a-Ta23.8La4Al2.7O69.5 by r²SCAN with HSE06's shift (remark: a learned potential made the glass) -> calculated E_Tauc 4.80 eV, refractive index n at λ = 633 nm 2.032
a-Ta20Hf8.5La1.8O69.7 by r²SCAN with HSE06's shift (remark: a learned potential made the glass) -> calculated E_Tauc 4.75 eV, refractive index n at λ = 633 nm 2.101
amorphous Ta61Ti26La13 oxide by r²SCAN+rVV10 (remark: a learned potential made the glass) -> mass density 6.668 g/cc, Young's modulus (Y) 92.2 GPa, average cation coordination 5.89, average distance between bonded atoms 2.051 Å, formation energy per atom -3.19 eV atom⁻¹
a-Al31.3Ca4.8Ge4O59.8 by r2SCAN (remark: a learned potential made the glass) -> static dielectric constant 10.2
a-Al12Nb12Ti9.3O66.7 by r²SCAN+rVV10 (remark: a learned potential made the glass) -> mass density 3.964 g/cc, Young's modulus (Y) 106 GPa, average cation coordination 5.21, average distance between bonded atoms 1.903 Å, formation energy per atom -3.07 eV atom⁻¹
a-Zr26.6W5.1O68.4 by r²SCAN with HSE06's shift (remark: a learned potential made the glass) -> calculated E_Tauc 4.08 eV, refractive index n at λ = 633 nm 2.167
a-Zr11.2Si9.4Hf8.6Y8.2O46.3N16.3 by r²SCAN with HSE06's shift (remark: a learned potential made the glass) -> calculated E_Tauc 3.89 eV, refractive index n at λ = 633 nm 2.134
a-Si23.4Zr7.6P2O67 by r²SCAN with HSE06's shift (remark: a learned potential made the glass) -> calculated E_Tauc 6.00 eV, refractive index n at λ = 633 nm 1.598